Calculations on CuGa3P2Se2 (P-4m2) with AMSET without the carriers' screening of phonons (r2SCAN's bands fitted to HSE06's, with spin-orbit coupling) yield a relative contribution of polar optical phonons to electron scattering in the pure crystal at 600 K of 92 %, an AMSET n-type PF_best/PF_worst at 600 K and the optimal doping for the best axis of 1.7, a peak n-type thermoelectric power factor S²σ at 600 K along the most favorable axis, from AMSET of 23.9 μW/(cm K²), an AMSET n-type conductivity at 600 K for n = 10¹⁹ cm⁻³ of 282 S/cm and a μn from AMSET at 600 K and 10¹⁹ electrons/cm³ of 176 cm2/V·s.
Calculations on AgCuSiTe3 (Cc) (temperature: 600, bands: hse06, carriers: electrons, doping: 19) with AMSET without the carriers' screening of phonons (r2SCAN's bands fitted to HSE06's, with spin-orbit coupling) yield a relative contribution of polar optical phonons to electron scattering in the pure crystal at 600 K of 78 %, an electron POP scattering rate at 600 K (undoped crystal) of 24.6 per ps and a S (AMSET, ne = 10¹⁹ cm⁻³, T = 600 K) of -221 μV K⁻¹.